First-principles data

We ran PET-MAD-S 1.6 (machine-learned potential) on Lu4Te3S3 (space group Pm) and found that its bulk modulus B is 35 GPa.

We ran AM05 on Cd6SeS3Te2 (space group C2) and found that its calculated minimum direct energy gap is 0.513 eV.

When NaTbO2 (sodium terbium oxide) (space group I41/amd) (+1% biaxial strain in (001), no Poisson relaxation) is calculated with LDA (VWN), the calculated energy band gap is 0.00 eV.

When MoO3 (Pnma) is measured, the highest zone-centre phonon is 996 cm⁻¹ (298 K, b_u Mo-O1 stretch, infrared spectroscopy). When MoO3-II (space group P21/m) is calculated with rVV10 (remark: without LO-TO splitting), the highest-frequency Γ mode without LO–TO splitting is 994 cm-1.

We ran AM05 on TiPdGe (space group F-43m) and found that its calculated energy band gap is 0.71 eV.

When InGa3As2Sb2 (space group R3m) (+3% biaxial strain in the (11-20) plane) is calculated with PET-OMat-S (machine-learned potential), the strain energy Es is 14.34 meV/atom and the average in-plane stress (tensile positive) is 2.603 GPa.

When BaSr2La3N3O3 (space group Cm) is calculated with vdW-DF2 (remark: doubtful), the average electron effective mass is 0.67 m₀.

We ran r²SCAN on the Li-Cu-Ni compound LiCu2Ni (space group P4/mmm) and found that its mean density of states in a window of roughly ±0.4 eV centred on EF is 0.506 states/eV per atom, its highest phonon frequency at q = 0 for the cell used in the calculation is 456.1 cm-1 and its ΔH_mix relative to LiCu3 (Pm-3m) and LiNi3 (Pm-3m) is 10.46 meV/atom.

We ran r²SCAN on TiTe4 (titanium telluride) (space group P4/mcc) and found that its bulk modulus B is 30 GPa.

When Ru2CuAl3 (space group Cmmm) is calculated with SOGGA, the volume is 13.0 Å3/atom.

When RbBrF2 (space group P63/mmc) ((0001) in-plane biaxial strain of +1%) is calculated with HSE06, the calculated energy band gap is 4.66 eV.

When ZnSiP2 (I-42d) is measured, the formation enthalpy is -123.9 kJ/mol. When ZnSiP2 (space group Cm) is calculated with PET-OMAD-S+D3(BJ) (machine-learned potential), the formation energy per atom is -0.25 eV per atom.

We ran LDA on ScPdAs (space group F-43m) and found that its calculated energy band gap is 0.53 eV.

We ran HSE06 on SnZnS2 (tin zinc sulfide) (space group P3m1) and found that its calculated energy band gap is 1.59 eV.

When Sr5Ca3N4Se (space group Cm) is calculated with PET-OMat-S (machine-learned potential), the formation energy per atom is -0.82 eV per atom.

We ran HSE12s+SOC on YNi3Cu2 (space group P6/mmm) (-0.75% biaxial strain in the (0001) plane) and found that its volume is 13.8 Å3/atom.